| crystal | symmetry | theory | result |
|---|---|---|---|
| CuScSe2 | P-42_1m | GAM | C13 41.58 GPa; C33 66.83 GPa; C44 29.11 GPa; Hill-averaged Poisson ratio 0.302; polycrystalline longitudinal elastic wave velocity vl 4.083 km s⁻¹; isotropic aggregate VS 2.175 km s⁻¹ |
| GaY2 | I4/mmm | PBEsol | C13 47.80 GPa; C33 84.25 GPa; C44 47.01 GPa; ħω_p (directional average) 3.063 eV; ab-plane unscreened plasma frequency 3.490 eV; ħω_p,c 1.946 eV |
| MoNbZr | P3m1 | PBEsol | C13 141.4 GPa; C33 176.7 GPa; C44 57.23 GPa; ħω_p (directional average) 6.303 eV; ab-plane unscreened plasma frequency 6.069 eV; ħω_p,c 6.746 eV |
| AgAlZr2 | P4/mmm | LDA | C13 101.8 GPa; C33 184.2 GPa; C44 88.15 GPa; Hill-averaged Poisson ratio 0.309; polycrystalline longitudinal elastic wave velocity vl 5.163 km s⁻¹; isotropic aggregate VS 2.713 km s⁻¹ |